Calculated properties

Task: estimate the DFT (PBEsol) result for Hf$_4$Nb$_4$MgIn in Cmmm.
Answer: density of electronic states g(E) within roughly 0.2 eV on either side of the Fermi level 0.908 states/eV per atom, Hill-averaged shear modulus G$_H$ 48.72 GPa, E$_{VRH}$ 128.0 GPa, Voigt-Reuss-Hill Poisson ratio ν$_{VRH}$ 0.314, polycrystalline P-wave velocity 4.176 km/s and transverse sound velocity v$_t$ of the polycrystalline aggregate 2.177 km/s

Task: estimate the optB88-vdW result for Ta$_2$Sn in I4/mmm.
Answer: density of electronic states g(E) within roughly 0.2 eV on either side of the Fermi level 0.443 states/eV per atom and ⟨v$_F$⟩ 5.005 10⁵ m/s